the Ca-Ag-Au-Al compound CaAgAu2Al2 in No. 164 was studied in DFT (r2SCAN), where its absorption of a small sphere in water (400 to 700 nm) equals 23 μm²/μm³ and its absorption of a small sphere in water (700 to 1350 nm) equals 4.1 μm²/μm³.
the calcium copper silicide Ca2Cu2Si3 in No. 63 was studied in DFT (r2SCAN), where its absorption of a small sphere in water (400 to 700 nm) equals 12 μm²/μm³ and its absorption of a small sphere in water (700 to 1350 nm) equals 9.3 μm²/μm³.